{"compound": "Sc₄Co₃Zn", "space_group": "P4/mmm, tetragonal", "system": "substitutional Cu impurity at the Zn site, substituted fraction x = 1/4", "method": "PBEsol", "remark": "doubtful", "net spin moment of the cell [μB]": 1.016}
{"compound": "CsYSnCl₆", "space_group": "P312, trigonal", "system": "substitutional Se impurity at the Cl site, dopant: Se, 16.7%", "method": "r²SCAN", "net spin moment of the cell [μB]": 1, "largest spin moment on one atom [μB]": 0.255}